tetragonal Pb4CdSe5 in I4/mmm; revTPSS; volume 27.9 Å³ per atom
BaNa2SiS3Se in P1; MACE-MPA-0 (machine-learned potential); volume 25.9 Å³ per atom
tetragonal TiCoIrCu in P4222; DFT (r2SCAN); volume 13.2 Å³ per atom
tetragonal ZnSnSb2 in I-42d; HSEsol+SOC; volume 30.7 Å³ per atom
Rb4HfS4 in I-42m; hybrid DFT (HSE06); volume 46.1 Å³ per atom
orthorhombic Zr2TiBi in Cmcm, -0.75% uniaxial strain along [001]; PET-OMat-S (machine-learned potential) (remark: doubtful: it relaxed to a cell whose proportions differ from the given one's by over 8%); volume 23.1 Å³ per atom
trigonal Ti3IrPt2Si3 in P3m1; MACE-MPA-0 (machine-learned potential); volume 17.3 Å³ per atom
trigonal Ba2AlGaSn2H2 in P3m1, +0.75% uniaxial strain along [0001]; DFT-PBEsol; volume 23.5 Å³ per atom
triclinic FeCo3Pd in P1, Cm order; EAM (force field); volume 12.1 Å³ per atom
In3CuO in P4/mbm; DFT (r2SCAN); volume 19.4 Å³ per atom
tetragonal Pt5ZnP in P4/mmm, at 10 GPa; PET-OMAD-S (machine-learned potential); volume 14.2 Å³ per atom
BaGe3Te4 in Pm, +1.5% biaxial strain in the (100) plane; DFT (r2SCAN); volume 32.9 Å³ per atom
orthorhombic Ti5Al in Cmmm, -0.8% biaxial strain in the (001) plane; DFT (r2SCAN); volume 16.7 Å³ per atom
W5Al2C3 in R-3m; DFT-PBEsol; volume 12.7 Å³ per atom
rhombohedral Ta5Ga2C3 in R-3m; PET-OMat-S (machine-learned potential); volume 13.8 Å³ per atom
Hf5RhRu4 in P4/mmm, -1% biaxial strain in the (001) plane; DFT-PBEsol; volume 16.3 Å³ per atom